With PBE+D3(BJ), we obtain for a free-standing 2D crystal of Ga1 In2 Te4 (P3m1, no. 156) (1 layer) a formation energy per atom of -0.15 eV per atom.
With PBE, we obtain for Cl1 N1 Ti2 (P-6m2, no. 187) a formation energy per atom of -1.02 eV per atom.
With MACE-MPA-0 (machine-learned potential), we obtain for Na4MgZnSi2O8 (P1) a formation energy per atom of -2.44 eV per atom.
Calculations on a free-standing 2D crystal of Pt1 S1 Se1 (P2_1/m, no. 11) (1 layer) with MACE-MPA-0 (machine-learned potential) (remark: doubtful: it includes the strain energy of another functional's geometry) yield a formation energy per atom of -0.33 eV per atom.
With LDA, we obtain for MoP2 (Cmc21) (remark: doubtful: it includes the strain energy of another functional's geometry) a formation energy per atom of -0.63 eV per atom.
Calculations on a sheet of HfVS4 (P2/m) (1 layer) with LDA (remark: doubtful: it includes the strain energy of another functional's geometry) yield a formation energy per atom of -1.22 eV per atom.
With r2SCAN, we obtain for InBi (indium monobismuthide) (P6_3/mmc, no. 194) (remark: doubtful: it includes the strain energy of another functional's geometry) a formation energy per atom of 0.06 eV per atom.
Calculations on B3 Nb2 V1 (I4/mmm, no. 139) with LDA yield a formation energy per atom of -0.50 eV per atom.
Calculations on Mo1 Si4 W1 (C2/m, no. 12) with PET-MAD-S 1.6 (machine-learned potential) yield a formation energy per atom of -0.39 eV per atom.
Calculations on Cu2 Nb1 Ti1 (P4mm, no. 99) with r2SCAN yield a formation energy per atom of -0.01 eV per atom.
Calculations on Se2SiO6 (P21/c) with SevenNet-l3i5 (machine-learned potential) yield a formation energy per atom of -1.36 eV per atom.
With SevenNet-0 (machine-learned potential), we obtain for B2NAs (C2/m) a formation energy per atom of -0.14 eV per atom.